Computed values

formula & symmetry & case & functional & remark & result \\
\hline
Ti2BiAs3 & Fmm2 & - & LDA & - & density of states within about 0.4 eV of the Fermi energy 0.323 states/eV per atom \\
NiSi2 & Fm-3m & - & HSE03 & - & density of states within about 0.4 eV of the Fermi energy 0.243 states/eV per atom \\
Ge3Se4 & Pbam & - & optB88-vdW & - & density of states within about 0.4 eV of the Fermi energy 0.261 states/eV per atom \\
monoclinic Y6Sb3Te2Se & C2/m & - & r2SCAN & - & density of states within about 0.4 eV of the Fermi energy 0.382 states/eV per atom; largest normal-mode wavenumber at the simulation cell's Brillouin-zone center 183.2 cm^-1; energy relative to the composition-weighted average of Y2SbTe and Y2SbSe in their P4/mmm forms -2.658 meV atom⁻¹ \\
Rh2Co3 & I4/mmm & - & PBEsol & - & density of states within about 0.4 eV of the Fermi energy 1.366 states/eV per atom; spin polarization around the Fermi energy -20.90 %; largest local spin magnetic moment μ_spin 1.711 Bohr magnetons \\
tetragonal Co2CrS4 & P-42m & - & rVV10 & - & density of states within about 0.4 eV of the Fermi energy 0.742 states/eV per atom; spin polarization around the Fermi energy 18.88 %; Hill shear modulus 15.48 GPa; VRH Young's modulus 40.72 GPa; C11 126.6 GPa; C12 15.98 GPa \\
tetragonal Mg8Cu2AlZn & P422 & -0.5% uniaxial deformation along [001] & LDA & - & density of states within about 0.4 eV of the Fermi energy 0.368 states/eV per atom \\
monoclinic Sc6Pt4AlGa & C2/m & - & PBEsol & - & density of states within about 0.4 eV of the Fermi energy 0.593 states/eV per atom; Hill shear modulus 38.15 GPa; VRH Young's modulus 103.3 GPa; largest normal-mode wavenumber at the simulation cell's Brillouin-zone center 383.1 cm^-1; energy relative to the composition-weighted average of Sc3Pt2Al and Sc3Pt2Ga in their Immm forms 0.891 meV atom⁻¹; polycrystalline Poisson's ratio ν (Hill average) 0.354 \\
orthorhombic MnInSn & Pmmm & - & HSE06 & - & density of states within about 0.4 eV of the Fermi energy 0.403 states/eV per atom; largest local spin magnetic moment μ_spin 4.268 Bohr magnetons \\
tetragonal BaSr2Ca3 & P4/mmm & - & PBEsol & - & density of states within about 0.4 eV of the Fermi energy 1.457 states/eV per atom \\
tetragonal Mg2Cu2SnSb & P-4m2 & - & PBEsol & - & density of states within about 0.4 eV of the Fermi energy 0.256 states/eV per atom; Hill shear modulus 42.99 GPa; VRH Young's modulus 108.1 GPa; largest normal-mode wavenumber at the simulation cell's Brillouin-zone center 245.1 cm^-1; energy relative to the composition-weighted average of MgCuSn and MgCuSb in their F-43m forms -5.285 meV atom⁻¹; polycrystalline Poisson's ratio ν (Hill average) 0.258 \\
V6CN5 & Amm2 & on the lattice of Ta6CN5 & r2SCAN+SOC & - & density of states within about 0.4 eV of the Fermi energy 0.314 states/eV per atom \\
LaYNi2 & Pm & - & N12 & - & density of states within about 0.4 eV of the Fermi energy 0.820 states/eV per atom \\
tetragonal RhCo4 & I4/m & - & HSE03 & - & density of states within about 0.4 eV of the Fermi energy 0.509 states/eV per atom; spin polarization around the Fermi energy -50.46 %; largest local spin magnetic moment μ_spin 2.089 Bohr magnetons \\
orthorhombic VTiMo2Te8 & Pmm2 & - & LDA & - & density of states within about 0.4 eV of the Fermi energy 0.724 states/eV per atom; spin polarization around the Fermi energy -1.48 %; largest local spin magnetic moment μ_spin 0.159 Bohr magnetons \\
Mg3HfZr2Ni6 & Immm & - & HISS & - & density of states within about 0.4 eV of the Fermi energy 0.508 states/eV per atom; energy relative to the composition-weighted average of MgZrNi2 and MgHfNi2 in their Fm-3m forms 0.418 meV atom⁻¹ \\
ScHfAg & P21/m & - & PBEsol & - & density of states within about 0.4 eV of the Fermi energy 0.869 states/eV per atom \\
tetragonal Cd4S2TeSe & I-4m2 & - & r2SCAN & - & density of states within about 0.4 eV of the Fermi energy 0.204 states/eV per atom; largest normal-mode wavenumber at the simulation cell's Brillouin-zone center 254.4 cm^-1 \\
CoPtCu10 & C2/m & at 6 GPa & HSE06 & - & density of states within about 0.4 eV of the Fermi energy 0.227 states/eV per atom; spin polarization around the Fermi energy -4.90 %; largest local spin magnetic moment μ_spin 1.996 Bohr magnetons \\
V3Cr & Fm-3m & - & r2SCAN+rVV10 & - & density of states within about 0.4 eV of the Fermi energy 1.339 states/eV per atom; enthalpy of mixing ΔH_mix with respect to pure Im-3m vanadium and Im-3m chromium -28.60 meV atom⁻¹ \\
tetragonal HfZr3Pd6Ag2 & I4mm & - & r2SCAN & - & density of states within about 0.4 eV of the Fermi energy 0.396 states/eV per atom; largest normal-mode wavenumber at the simulation cell's Brillouin-zone center 204.0 cm^-1; energy relative to the composition-weighted average of Hf2Pd3Ag and Zr2Pd3Ag in their P4mm forms -0.507 meV atom⁻¹ \\
monoclinic TaCr2S6 & C2/m & - & r2SCAN & - & density of states within about 0.4 eV of the Fermi energy 0.420 states/eV per atom; spin polarization around the Fermi energy 69.23 %; largest local spin magnetic moment μ_spin 2.691 Bohr magnetons \\
monoclinic TaNbPt2Au8 & C2/m & - & SG4 & - & density of states within about 0.4 eV of the Fermi energy 0.685 states/eV per atom \\
monoclinic Zr2CrMnFe2 & C2/m & - & r2SCAN+rVV10 & doubtful & density of states within about 0.4 eV of the Fermi energy 0.859 states/eV per atom; spin polarization around the Fermi energy 6.66 %; largest local spin magnetic moment μ_spin 2.967 Bohr magnetons; energy relative to the composition-weighted average of Zr2CrMn3 and Zr2CrFe3 in their R-3m forms -70.53 meV atom⁻¹ \\